Calculated properties

Calculations on Be2CdCsO4Rb (space group Cm, monoclinic) with GGA-PBEsol yield a volume per atom of 14.0 Å³/atom. With GGA-PBEsol, we obtain for MoWO6 (space group Pma2) a volume per atom of 14.0 Å³/atom. Calculations on NZnZr2 (space group R-3m, rhombohedral) with GGA-PBEsol yield a volume per atom of 15.7 Å³/atom. With r²SCAN, we obtain for Al2NP (space group Pmc21, orthorhombic) (at 12 GPa) a volume per atom of 13.6 Å³/atom. Calculations on AuH2Na (space group R-3m, rhombohedral) with DFT-LDA (remark: doubtful: it relaxed to a cell whose proportions differ from the given one's by over 8%) yield a volume per atom of 12.5 Å³/atom. Calculations on HfO4Sn (space group P-421m, tetragonal) with BLYP yield a volume per atom of 13.1 Å³/atom. Calculations on BiCl6In (space group P312, trigonal) with r2SCAN+D3(BJ) yield a volume per atom of 29.4 Å³/atom. Calculations on AgGaSc (space group P-6m2, hexagonal) with PET-OMat-S (machine-learned potential) yield a volume per atom of 18.8 Å³/atom. Calculations on C2HfV2 (space group R-3m, rhombohedral) with r2SCAN+SOC yield a volume per atom of 11.6 Å³/atom. With DFT-LDA, we obtain for Cu2PdZn4 (space group I4/mmm, tetragonal) a volume per atom of 13.6 Å³/atom. Calculations on C3SiTiV (space group P3m1, trigonal) (at 3 GPa) with r2SCAN+D3(BJ)-ATM yield a volume per atom of 11.3 Å³/atom. With GGA-PBEsol, we obtain for ordered In0.75Al0.25P0.5As0.5 (space group C2, monoclinic) a volume per atom of 25.3 Å³/atom. Calculations on ordered Mg0.25Zn0.25Cd0.5Te (space group Cm, monoclinic) with PBEsol+D3(BJ) yield a volume per atom of 30.9 Å³/atom. Calculations on AlGa3N3Sb (space group Cm, monoclinic) (+2.4% biaxial strain in the (001) plane) with GGA-PBEsol yield a volume per atom of 14.6 Å³/atom. Calculations on GaAlP2 (space group P2/m) with r²SCAN yield a volume per atom of 20.7 Å³/atom. With GGA-PBEsol, we obtain for Ge5SSeTe3 (space group Cm) a volume per atom of 24.0 Å³/atom.